Simulation summary

Q: What does r2SCAN meta-GGA give for tetragonal K2MgNiF6 in P4/mmm, #123?
A: The net magnetic moment is 0.00 μB per atom.

Task: estimate the RPBE result for CsCa4AsO3 in P-6m2.
Answer: calculated band gap 1.66 eV